Simulation summary

* B2CeIr3 in P6/mmm, no. 191: r2SCAN (remark: the magnetic order is undecided) site magnetic moment (max.) 0.86 μ_B, μ_0M 0.12 T, unsigned degree of spin polarisation at E_F 14 %, energy of the lowest non-ferromagnetic order relative to the ferromagnetic state 2 meV per magnetic atom
* Sr2CeO4 (distrontium cerium oxide) in Pbam, no. 55: r2SCAN+rVV10 depth of the in-gap state of the self-trapped hole 0.94 eV, E_ST (hole) 0.38 eV
* sulvanite copper niobium sulfide, (100) slab: r2SCAN surface energy γ 0.49 J/m²
* MgMn2Ni9 in P4/mmm, no. 123: r2SCAN bulk modulus B 172 GPa
* RbPt2S3 in R-3m: r2SCAN mass density 6.47 g/cm3, decomposition energy ΔE_d (compound minus competing phases) -66 meV atom⁻¹, cohesive energy (E_coh) 4.32 eV/atom
* BaZnO2 (barium zinc oxide) in P3121, no. 152: r2SCAN+rVV10 enthalpy of formation -2.31 eV/atom
* LiNbO3-type ZnSnO3 in R3c, interstitial Be: the study of a defect (r2SCAN, against HSE06's band edges) defect formation energy E_f (E_F at midgap, most favorable chemical potentials) -0.38 eV, formation energy of the interstitial with the Fermi level at midgap, referenced to the pure element -3.53 eV
* Cu3LaNi2 in P6/mmm, no. 191, (10-10) slab: the study of adsorption in HSE06+D4 (starting from r2SCAN's structures) adsorption energy of oxygen from HSE06 with the D4 dispersion correction -1.95 eV, adsorption energy of nitrogen from HSE06 with the D4 dispersion correction -0.91 eV, HSE06-D4 adsorption energy of N relative to that of O 1.04 eV
* KS2Zr in R-3m, no. 166, (10-14) slab: r2SCAN surface energy γ 0.35 J/m²
* PbGa4O7 in Pmn21: r2SCAN volume 14.5 Å^3/atom
* VCr2Si6 in C222: r2SCAN (remark: the magnetic order is undecided) magnetic moment 0.11 μ_B/atom
* ordered Zr0.5Ti1.5C in P-3m1, no. 164: r2SCAN G 52 GPa, Young's modulus E 138 GPa
* Cd2CuInS4 in I-42m, no. 121: r2SCAN+rVV10 mass density 4.82 g/cm3, decomposition energy ΔE_d (compound minus competing phases) 10 meV atom⁻¹, cohesive energy (E_coh) 3.42 eV/atom
* CuLaSTe in P21/c, no. 14: an optimally tuned hybrid (PBE-based) tuned fraction of short-range exact exchange 29.3 %, Wannier function spread (tuning orbital) 3.54 Å²
* BeFe2Ti3 in P4/mmm, no. 123: r2SCAN mass density 5.79 g/cm3, decomposition energy ΔE_d (compound minus competing phases) 6 meV atom⁻¹, cohesive energy (E_coh) 4.74 eV/atom, N(E_F) 0.15 per eV per atom
* HfIrZr in Fmmm, no. 69, slab: large: r2SCAN fluorine adsorption energy calculated with the r²SCAN functional -2.803 eV
* Y3Pd2Ag3 in Cmcm: r2SCAN+rVV10 theoretical band-gap energy 0.00 eV
* GeTi in Pnma, no. 62, Tl in dilute solid solution: r2SCAN ΔH_sol(Tl) 2.14 eV, solution energy of Tl referenced to its chemical potential at saturation 2.14 eV, lattice volume change per dissolved thallium atom 10.6 Å3
* Ru2P in Pnma, (112) surface: r2SCAN surface energy γ 1.98 J/m²
* AlCHf3 in Cmcm, no. 63, (010) slab: r2SCAN workfunction 3.93 eV
* CrNb8Mo7O32 in Fmmm: r2SCAN+U mass density 5.79 g/cm3, decomposition energy ΔE_d (compound minus competing phases) 19 meV atom⁻¹
* AgAlO2 in P63/mmc, (10-10) surface: the study of adsorption in HSE06 (starting from r2SCAN's structures) E_ads(H) from HSE06 0.52 eV
* F6GaLiRb2 in R-3m, no. 166: r2SCAN mass density 4.30 g/cm3, decomposition energy ΔE_d (compound minus competing phases) -18 meV atom⁻¹, cohesive energy (E_coh) 4.22 eV/atom
* spinel CdSc2Se4: r2SCAN+rVV10 enthalpy of formation -1.62 eV/atom